DFT results

r2SCAN gives As interstitial at the 30° Shockley partial dislocation in Si (space group Fd-3m) (Burgers vector 1/6⟨112⟩, line along ⟨110⟩, glide plane (111), core structure: glide set, with its core atoms paired along the line, one defect per 15.4 Å of line) a distance from As to its nearest atom (at the core, charge 0) of 2.29 Å, a Löwdin charge of As (at the core, charge 0) of -0.06 e, a Hirshfeld moment of As (at the core, charge 0) of 0.45 μB, a distance of its best site from the core's centre (charge 0) of 1.8 Å and an excess Voronoi volume of its best site in the clean core (charge 0) of 4.7 %.